Simulation summary

popovite (Cu5O2(AsO4)2), (001)-oriented surface
functional: r2SCAN
surface energy: 0.67 J/m2

rhombohedral LaMo6Se8(01-12) (R-3)
functional: r2SCAN
surface energy: 0.56 J/m2

half-Heusler ZrCoSb(110), without spin polarization
functional: r2SCAN
surface energy: 1.86 J/m2

MgSb4Te7 (P-3m1), (10-14) surface
functional: r2SCAN
surface energy: 0.27 J/m2

monoclinic Sn16(AsF3)(BF4)7F25(10-1) (Cm)
functional: r²SCAN+rVV10
surface energy: 0.18 J/m2

monoclinic Ag2CdSiTeS3(001) (Cm)
functional: r2SCAN
surface energy: 0.30 J/m2

tetragonal AgCuZnSnTe4(110) (I-4)
functional: r²SCAN+rVV10
surface energy: 0.68 J/m2

cubic Bi12GaO20(211) (I23)
functional: r²SCAN+rVV10
surface energy: 0.66 J/m2

tetragonal Ta8Mn(100) (I4/mmm)
functional: r2SCAN
surface energy: 2.73 J/m2

monoclinic Ta18HgGe11(31-1) (C2)
functional: r2SCAN
surface energy: 1.77 J/m2

triclinic K2LiTa6O12(PO4)3(10-1) (P1)
functional: r2SCAN
surface energy: 0.88 J/m2

tetragonal LaCuGa3(100) (I4mm)
functional: r2SCAN
surface energy: 1.14 J/m2